Computed values

Formula; Symmetry; Case; Method; Remark; Result
OsRu3Se8; R-3; -; mBEEF; doubtful: it includes the strain energy of another functional's geometry; formation energy from the elements -0.33 eV per atom
W4Rh; I4/mmm; -; DFT-HSE06; -; theoretical energy gap 0.00 eV
W2MoS4Se2; P-6m2; -; r²SCAN+D3(BJ); -; formation energy from the elements -0.90 eV per atom
YAu4Ag2; I4/mmm; -; DFT-HSE06; -; atomic volume 19.5 Å^3/atom
W2SiGe; Pmmm; on the lattice of Ti2SiGe; DFT-HSE06; -; theoretical energy gap 0.00 eV
CoCuPd8; Cmmm; -; DFT-PBEsol; -; lowest zone-centre optic mode frequency (negative when imaginary) 88.50 cm⁻¹
Hg3Sb2BrCl; P1; -; HSE06+D3(BJ); doubtful: the cell and its end members may not have kept one structure; formation energy referenced to the P-1 phases of Hg3Sb2Br2 and Hg3Sb2Cl2 0.541 meV per atom
MgAs2; I4122; -; GW (G₀W₀@r²SCAN); -; theoretical Eg (direct) 1.610 eV